1. silicon (001) (clean, 2x1 reconstruction), band of the scissor of SiH2 bonded to C and Ge (one mode per cell) at the reacting site after the step SiH3CH3(g) → SiH2CH3* + H* (at the two atoms of one dimer (bare Si and bare Ge)), supercell cross-section 2.4 nm²: GGA-PBEsol (remark: not checked against measurements; the product may have lower forms) infrared intensity (per cell, field normal to the surface) 1.5 km/mol